Calculated properties

Compound  Case  Functional  Remark  Electronic adsorption energy ΔE$_{ads}$, exothermic negative [eV]
SiH3(NMe2) adsorbed on dried amorphous SiO2, with strained, exposed Si and 1.4 free OH per nm²  coverage 0.69 per nm², intact  RPBE-D3//r2SCAN+rVV10  the same calculation in r2SCAN+rVV10 missed its lab check; one small patch, and a learned potential made the glass; the surface is metastable, as it has a lower form; at best metastable, as a reacted form is lower in r2SCAN+rVV10  -1.53